Formula; Case; Theory; Remark; ¹⁷O quadrupole coupling C_Q (eQV_zz/h) [MHz]
low-density non-crystalline InGaZnO4 (mass density 5.24 g/cm³); "O atom (bonded to 1 In and 2 Ga; 2.94 Å from the defect) at an O vacancy holding one H (charge +1; as H on metal; the missing O was bonded to 2 Ga and 1 Zn; nearest metals Ga at 1.7 Å, Ga at 1.8 Å, Zn at 3.4 Å, Ga at 3.9 Å and In at 3.9 Å)"; LAK on r²SCAN geometries; "such values missed their lab check; a learned potential made the glass"; 4.36